Task: estimate the r2SCAN meta-GGA result for GeN4Zr2 (No. 62).
Answer: energy of formation -1.02 eV/atom

Q: What does DFT (PBEsol) give for a CoSb2Sc6(10-10) slab (No. 189) (no spin)?
A: The surface energy is 1.16 J/m2.

Q: What does r2SCAN meta-GGA give for a Co2KN2(001) slab (No. 140)?
A: The work function is 1.12 eV.

Task: estimate the HSE06 hybrid DFT result for double perovskite GeLa2MgO6.
Answer: computed band gap 6.01 eV